{"compound": "a-In-Zn-O (cation ratio In:Zn = 2:1)", "system": "In atom (bonded to 5 O at 2.05 to 2.28 Å), defect-free, melt-quenched sample 3", "method": "HSE06 on r²SCAN geometries", "remark": "such values missed their lab check, which had only other elements; a learned potential made the glass", "¹¹⁵In NMR quadrupolar coupling parameter C_Q [MHz]": -196}
{"compound": "outward diffusion of H at the TiN(100) surface", "system": "1.4 H atoms/nm², from the lowest-energy site at a depth of 2.15–4.3 Å to the lowest-energy site within 2.15 Å below the surface", "method": "rev-vdW-DF2", "remark": "not checked against measurements", "overall ΔE‡ (no ZPE correction) [eV]": 0.72, "shift in activation energy due to zero-point vibrations [eV]": 0.03, "kinetic prefactor (300 °C) [s⁻¹]": 1.1e+13}